With r²SCAN, we obtain for AgBiMo₂O₈ (silver bismuth molybdenum oxide) (space group I-4) a frequency of the strongest Raman-active phonon of 870 cm^-1, an area percentage of the strongest Raman peak of 23, a Raman scattering efficiency S of the strongest mode of 1300 ×10⁻⁹ per cm per sr, a total Raman scattering efficiency of 5700 ×10⁻⁹ per cm per sr and an average high-frequency dielectric constant ε∞ of 5.51.
With r²SCAN, we obtain for tau-MnAl (300 K) a 50% quantile of the κL-weighted phonon frequency distribution of 151 cm^-1 and a 90% quantile of the κL-weighted phonon frequency distribution of 266 cm^-1.
With r²SCAN, we obtain for YO₂ (yttrium oxide) (space group P-1) (remark: without LO-TO splitting) a highest-frequency Γ mode without LO–TO splitting of 1161 cm^-1.
With r2SCAN and r2SCAN+rVV10, we obtain for SrAl₂Te₄ (strontium aluminum telluride) (space group I422) a highest polar longitudinal optical phonon frequency of 333 cm^-1.